Calculations on the reaction in which OH⁻, accompanied by N(CH3)4⁺, splits the Si–N bond of the silicon nitride model fragment Si(NHSiH3)(OH)2-NHSiH3 in an aqueous medium (associative route in 1 M pre-associated etchant with 3 extra explicit solvent waters) with LC-ωPBE-D3(BJ)/SMD//B3LYP-D4 (remark: this method missed its lab check) yield a Gibbs energy of the reactant complex relative to the separated reactants (25 °C) of -17.6 kJ/mol, a Gibbs energy of the first transition state relative to the separated reactants (Si-O forms, 25 °C) of 40.4 kJ/mol, a Gibbs energy of the first intermediate relative to the separated reactants (adduct, 25 °C) of 12.1 kJ/mol, a Gibbs energy of the second transition state relative to the separated reactants (H transfer, 25 °C) of 40.6 kJ/mol, a Gibbs energy of the second intermediate relative to the separated reactants (adduct, 25 °C) of 35.2 kJ/mol and a Gibbs energy of the product complex relative to the separated reactants (25 °C) of -32.8 kJ/mol.